## third intermediate in the aqueous cleavage of the Si-F bond of Si(OSiH3)3-F (a cluster model of fluorinated SiO2) by water, 3 further explicit waters, in pure water, associative path; at this point: adduct
B3LYP-D4/C-PCM results
Si-F distance (bond to the leaving group): 1.755 Å

## polar orthorhombic (Pca21) HfO2 with Gd on 6.25% of the cation sites and compensating vacancies on 1.56% of the O sites, stress-free, one quasi-random Hf30Gd2O63 cell
LDA results
remark: not checked against measurements
mean optical permittivity: 5.11

## reaction of surface-bound MoNI2 with one hydrogen adatom that leaves MoNI and HI adsorbed on the Mo/N-terminated (001) face of beta-phase Mo2N
optB88-vdW//rev-vdW-DF2 results
remark: this method puts whole depositions too far uphill
reaction energy (each species adsorbed separately): 1.76 eV

## Zr_N substitutional defect in freestanding single-layer β-ZrNCl
r²SCAN+rVV10 results
remark: depends on the cell's size; the carrier is lower when delocalised; the same atoms are lower as another defect; such values missed their lab check
transition level above valence band (0/-1): 2.96 eV
transition level below conduction band (0/-1): -0.77 eV
transition level relative to the vacuum level (0/-1): -3.99 eV

## α-Al2O3 (R-3c, #167), Zn_Al, charge -1
r2SCAN results
on-site force constant of Zn (softest direction): 9.6 eV/Å²
on-site force constant of Zn (intermediate direction): 17.5 eV/Å²
on-site force constant of Zn (stiffest direction): 17.5 eV/Å²

## 4-atom copper cluster adsorbed on the hydrogen-passivated Si0.5Ge0.5(100)-(2×1) surface (one H on every dimer atom), lowest form found, unreacted with the surface
PBEsol results
remark: the same calculation in r2SCAN+rVV10 missed its lab check; an atom lies within the surface; includes the cost of raising sunken adatoms to the surface; rests on an intact structure that is metastable against reacting with the surface; the flat form isn't level
binding energy per atom against isolated adatoms (positive if bound): 0.47 eV
energy to detach one atom as an isolated adatom: 0.65 eV

## amorphous InGaZnO4 (cooled at 270 K/ps), O atom (of a hydroxyl; neighbours Ga at 1.93 Å (which has 4 O), Ga at 2.05 Å (5 O), In at 2.57 Å (5 O); H at 0.982 Å; 0.98 Å from the defect) at interstitial H (charge +1; as a hydroxyl; nearest metals Ga at 2.3 Å, Ga at 2.5 Å, In at 3.2 Å, Ga at 3.4 Å and In at 3.5 Å), 1 eV broadening, energy scale calibrated to ZnO's measured peak
r²SCAN with half a core hole results
remark: such values missed their lab check; a learned potential made the glass; includes a lasting rearrangement of the glass
onset of the O K-edge absorption (where the cross-section reaches 0.25 Mb): 534.26 eV
centroid of the O K-edge absorption (over 528 to 548 eV): 539.96 eV
peak energy of the O K-edge absorption (the only peak): 538.3 eV

## bare RuAl(110) surface, F atom (bonded to Ta; F-Ta 1.88 Å) of intact adsorbed TaF5, coverage 1.00 per nm²
RPBE ΔSCF on r²SCAN+rVV10 geometries results
remark: not checked against measurements; a charge-transfer final state, so the main line may lie higher
core-level F 1s binding-energy shift (relative to F bonded to Ta in gaseous TaF5, 1.84 Å from its heavy neighbour, after adding the adsorbate-free surface's work function): -4.61 eV